Calculated properties

r2SCAN+rVV10 run on a-SiO₂ with an OH site density of 4.1 sites/nm², reaction O-H* + CoCp(CO)2 → O-Co(CO)2* + CpH (CoCp(CO)2 = dicarbonyl(cyclopentadienyl)cobalt) at a full inhibitor layer of acetic acid (bound by AcOH + OH* → C2H3O2* + H2O; 3.4 per nm²), 1.45 nm² cell (remark: not checked against measurements; one patch of a glass that a learned potential made; the slab has a lower form) finished: ΔE, separated reactants → adsorbed products = 1.39 eV, ΔE_rxn (separated reactants → separated products) = 1.54 eV
rev-vdW-DF2//r2SCAN+rVV10 run on TiN(111) fully covered by NH groups sitting where the next N atoms would be, reaction N-H* + Hf(OtBu)4 → N-Hf(OtBu)3* + tBuOH (Hf(OtBu)4 = tetrakis(tert-butoxo)hafnium), 1.47 nm² cell (remark: not checked against measurements; the gaseous product is hardly bound there) finished: ΔE, separated reactants → adsorbed products = -0.31 eV